GGA-PBE run on CoNi2TiAl4 (Pmmm), on the lattice of CoNi2CuAl4 finished: density of states within about 0.2 eV of the Fermi energy = 0.630 states/eV per atom
GGA-PBE run on FeLa2O6V (P4/mmm, #123) finished: net magnetic moment μ = 0.5 μ_B/atom